{"formula": "bond-breaking step that turns adsorbed SiHI₂ into adsorbed SiHI plus iodine adatom on Ni/Si-terminated NiSi(111)", "xc": "rev-vdW-DF2", "transition-state Si–I bond length for the bond being broken [Å]": 3.08, "magnitude of the imaginary frequency at the transition state in the rigid-slab approximation [cm⁻¹]": 104, "net Bader charge of the adsorbate at the transition state [e]": -0.12, "zero-point energy correction to the forward activation energy [eV]": -0.02}
{"formula": "the reaction SiI3OCH(CH3)2* → SiI2OCH(CH3)2* + I* on Si-terminated C49-TiSi2(021) (axes a < c < b)", "xc": "rev-vdW-DF2", "transition-state Si–I bond length for the bond being broken [Å]": 2.80, "magnitude of the imaginary frequency at the transition state in the rigid-slab approximation [cm⁻¹]": 14, "net Bader charge of the adsorbate at the transition state [e]": -0.34, "zero-point energy correction to the forward activation energy [eV]": -0.01}
{"formula": "SiH₂I₂_ad → SiH₂I_ad + I_ad on δ-Ni₂Si (100) (Ni-terminated, axes b < a < c)", "xc": "rev-vdW-DF2", "remark": "it probably has a faster way to split", "transition-state Si–I bond length for the bond being broken [Å]": 3.68, "magnitude of the imaginary frequency at the transition state in the rigid-slab approximation [cm⁻¹]": 42, "net Bader charge of the adsorbate at the transition state [e]": -0.19, "zero-point energy correction to the forward activation energy [eV]": 0.00}
{"formula": "bond-breaking step that turns adsorbed SiH₃I into adsorbed SiH₃ plus iodine adatom on Co/Si-terminated CoSi(100)", "xc": "rev-vdW-DF2", "remark": "it probably has a faster way to split", "transition-state Si–I bond length for the bond being broken [Å]": 3.18, "magnitude of the imaginary frequency at the transition state in the rigid-slab approximation [cm⁻¹]": 25, "net Bader charge of the adsorbate at the transition state [e]": -0.22, "zero-point energy correction to the forward activation energy [eV]": -0.01}
{"formula": "SiFI* dissociation to SiF* + I* on Si-terminated IrSi(011) (cell axes ordered b < a < c)", "xc": "rev-vdW-DF2", "remark": "the saddle has no imaginary mode on a rigid slab", "transition-state Si–I bond length for the bond being broken [Å]": 2.85, "net Bader charge of the adsorbate at the transition state [e]": 0.35, "zero-point energy correction to the forward activation energy [eV]": -0.02}